Al3 N4 Y1 (Cm, No. 8), S_N, an ordered alloy, on the 2a site with 4 Al neighbours at a mean 2.02 Å, with the pure elements as reservoirs | HSE06 (remark: not checked against measurements) | formation energy with the Fermi level at midgap -1.40 eV | favored charge state for the Fermi level at the gap center 1 e | defect formation energy at the valence band maximum (q = +1) -3.27 eV
planar-constrained hexagonal h-GaN with 33.3% of the cations replaced by Y, clamped to the wurtzite phase's (0001) plane at 0% biaxial strain, one quasi-random Ga32Y16N48 cell | r2SCAN+rVV10 | effective number of nearest neighbors of Ga 3.2 | average bond distance of Ga to its bonded neighbors 1.895 Å | effective number of nearest neighbors of Y 4.1 | average bond distance of Y to its bonded neighbors 2.208 Å | effective number of nearest neighbors of N 2.9 | average bond distance of N to its bonded neighbors 1.941 Å
Si(100)-(2×1) slab with one OH at the same end of every dimer in a row and one H at the opposite end, C atom (in C8H25N4Zr; bonded to 3 H and N; one of 8 alike) of reacted Zr(NMe2)4 (turned into C8H25N4Zr (with H from the slab, on O)), coverage 0.85 per nm² | r2SCAN+rVV10 (remark: other products may be lower) | d(C–H) 1.10 Å | d(C–N) 1.45 Å | Δz above the uppermost heavy atom of the adsorbate-free surface 1.9 Å
amorphous ternary oxide containing indium and zinc in a mole ratio of 1 to 3, Zn atom (bonded to 5 O; 3.66 Å from the defect) at interstitial H (charge -1; as H on metal; nearest metals Zn at 1.6 Å, Zn at 1.8 Å, In at 2.2 Å, Zn at 2.6 Å and Zn at 3.4 Å) | r²SCAN (remark: not checked against measurements; a learned potential made the glass; usually not the lowest form at this charge; includes a lasting rearrangement of the glass; without the cell's charged background, about 0.2 eV higher per unit of positive charge; with the core hole its sign may differ) | Zn 1s binding energy shift in the initial-state approximation, relative to the Zn mean in the pristine film -0.07 eV | initial-state Zn 1s core-level binding energy shift relative to the same atom in the defect-free structure 0.01 eV
H-terminated Si(001)-(2×1) with a subsurface P neighbour (one atom, just below the reaction site), reaction PH3(g) + H* → PH2* + H2(g) (exchange with a surface group; the two bonds swap partners) at a surface Si atom, 2.36 nm² cell | HSE06-D3(BJ)//r2SCAN+rVV10 (remark: not checked against measurements; its electronic state is in doubt) | activation barrier relative to the adsorbed state 2.13 eV | energy of the transition state above the separated reactants 1.80 eV | ΔE‡_rev (adsorbed products) 2.22 eV | effective energy barrier including the desorption step (largest climb from any state to any later state) 2.13 eV
InGaZnO4 (P2/m), vacancy of Ga, Ga and Zn ordered in rows, charge -2, spin 1/2, about Cs symmetry, nucleus: O with 2 Zn at 1.97 Å and 1 Ga at 2.15 Å, with the most spin | HSE06 (remark: this charge is never the stable one; a lower, rearranged state exists; the state is in doubt) | smallest-magnitude principal value of the ¹⁷O hyperfine tensor 76.7 MHz | ¹⁷O principal hyperfine coupling constant (middle by magnitude) 77.2 MHz | oxygen-17 hyperfine interaction tensor eigenvalue farthest from zero -307 MHz | core correction A_1c to the ¹⁷O Fermi-contact hyperfine coupling 110 MHz
the reaction HI* → H* + I* on Si-terminated tetragonal WSi2(112) | rev-vdW-DF2 (remark: not checked against measurements) | ΔE of reaction with adsorbates at infinite separation -1.86 eV
free-standing (111) slab of monoclinic (P21/c) ZrO2 with 5 cation layers, with 1 × (3 O replaced by 2 N) on each face per 49 Å² cell | r2SCAN on r2SCAN+rVV10 geometries (remark: not checked against measurements) | surface energy (mean of both faces, relative to the crystal and free NH3 and H2O at 0 K) 3.0 J/m² | energy with respect to the bulk monoclinic (P21/c) phase and isolated NH3 and H2O molecules at 0 K 922.3 meV per cation | formation energy from the clean slab per 2 N substituted for 3 O (NH3 consumed, H2O released, negative if exothermic) 5.089 eV | vacuum-level difference ΔE_vac between the two sides (absolute value) 0.00 eV
N at the asymmetric 70° grain boundary (10 -6 -4 1)/(8 -6 -2 -9) in hcp Ru, lowest arrangement found, 3.97 solute atoms per nm² | LAK + Landauer transport (remark: the same calculation in r2SCAN missed its lab check on pure metals' clean boundaries; the solute changed the boundary's structure; a lower structure may exist) | solute contribution to the specific grain boundary resistance 0.089 fΩ m² | AR 0.854 fΩ m² | mean probability of electron backscattering into the (10 -6 -4 1) grain for incidence from that grain 54.7 % | mean probability of electron backscattering into the (8 -6 -2 -9) grain for incidence from that grain 60.2 % | area-normalized Landauer conductance 0.6723 ×10¹⁵ S/m²
low quartz (SiO2), C_Si-Sn_Si, charge +1, spin 1/2, about C1 symmetry, nucleus: Si with 4 O at 1.61 to 1.62 Å, 4.22 Å from the atom with the most spin | DD-PBE0 on HSE06 geometries (remark: the isotropic part lacks core polarization) | isotropic hyperfine constant a(²⁹Si) 1.08 MHz | anisotropic part b of the silicon-29 hyperfine interaction (where A∥ = a + 2b) -0.16 MHz
Si dangling bond (three Si back bonds) near the interface of HfO2/SiO2/Si(001), 0.6 Å into the Si from interface 1, the upper (001) face of Si against SiO2 | HISS (remark: one site in one model; the same calculation in HSE06 failed its lab check) | +1/0 CTL with respect to the VBM of Si 0.06 eV | 0/-1 CTL with respect to the VBM of Si 1.16 eV
amorphous 10:1:1 indium-gallium-zinc oxide, O atom (bonded to 4 In; 3.26 Å from the defect) at an O vacancy (charge +2; the missing O was bonded to 2 In, 1 Ga and 1 Zn; nearest metals Zn at 1.9 Å, In at 2.3 Å, In at 2.5 Å, Ga at 2.5 Å and Ga at 3.6 Å) | HSE06 on r2SCAN geometries (remark: such values missed their lab check; a learned potential made the glass) | C_Q(¹⁷O) -3.36 MHz
the aqueous cleavage of the Si-O bond of Si(OH)2F-OSi(OH)3 (a cluster model of SiO2) by H2F3⁻, 3 further explicit waters, etchant at 1 mol/L, associative path | ωB97M-V/C-PCM//B3LYP-D4 (remark: this method missed its lab check) | free energy of activation ΔG_act (25 °C, max. rise from reactants or any prior minimum) 27.1 kJ/mol | log10(k_Eyring/s⁻¹) per bond at 25 °C with 1 mol/L etchant 8.0
dissociation of LaBr2(NH2)⁺ into LaBr2⁺ and NH2 in the gas phase | ωB97M-V//ωB97X-D3(BJ) (remark: not checked against measurements) | energy of dissociation at 0 K 1.54 eV
single ruthenium adatom on Cu(100) whose surface layer is a quarter Co | GGA-PBEsol (remark: the added element's arrangement is assumed) | shortest distance to an Co atom at the most stable adsorption site 2.19 Å | elevation above the unadsorbed surface's outermost atom at the energetically lowest site 1.47 Å | q_Bader at the most stable adsorption site -0.09 e | adatom local spin magnetic moment, magnitude, by Hirshfeld analysis at the energetically most favourable site 1.74 μ_B
gaseous ZrMeF2, name: difluoro(methyl)zirconium | ωB97M-V//ωB97X-D3(BJ) | contribution of zirconium 4d atomic orbitals to the molecular orbital holding the excess electron in the relaxed anion 51 % | contribution of zirconium 5s atomic orbitals to the molecular orbital holding the excess electron in the relaxed anion 44 % | added-electron orbital character not attributable to occupied free-atom shells (geometry-optimized anion) 4 % | rms radius of the added electron's orbital at the anion equilibrium geometry 2.2 Å